First-principles data

CaNiCu<sub>4</sub> (P-6m2); r²SCAN; volume: 14.3 Å³/atom
Ti<sub>2</sub>NH (R-3m); r²SCAN; volume: 9.4 Å³/atom
Na<sub>2</sub>HgSiS<sub>4</sub> (I-4); r2SCAN+rVV10; volume: 23.8 Å³/atom
Pt<sub>2</sub>CuGa (P4/mmm); GGA-PBEsol; volume: 13.8 Å³/atom
K<sub>2</sub>UGeO<sub>6</sub> (P4<sub>2</sub>/m); r2SCAN+rVV10; volume: 16.0 Å³/atom
HgSeO2F (P-1); r2SCAN+rVV10; volume: 17.9 Å³/atom
monazite-type LaAsO4 (P21/c); r²SCAN; volume: 13.9 Å³/atom
Lu<sub>2</sub>ScSe<sub>4</sub> (Cmmm); r2SCAN+rVV10; volume: 24.2 Å³/atom
Mg<sub>2</sub>HfRu<sub>2</sub> (I4/mmm); r²SCAN; volume: 16.9 Å³/atom
RbLiHfSe<sub>3</sub> (Cmcm); r2SCAN+rVV10; volume: 25.1 Å³/atom
Pa<sub>4</sub>N<sub>6</sub>S (R-3m); r²SCAN; volume: 15.3 Å³/atom
LiH<sub>3</sub>F<sub>4</sub> (R3); r²SCAN; volume: 14.3 Å³/atom
BaCaTi<sub>2</sub>O<sub>6</sub> (Pmc2<sub>1</sub>); r²SCAN; volume: 12.2 Å³/atom
Cs<sub>2</sub>PdF<sub>4</sub> (P4/mmm); r2SCAN+rVV10; volume: 23.7 Å³/atom
ThMn2Fe3 (P6mm); r²SCAN; volume: 16.0 Å³/atom
Cs<sub>2</sub>TiN<sub>2</sub> (Ibam); r2SCAN+rVV10; volume: 24.3 Å³/atom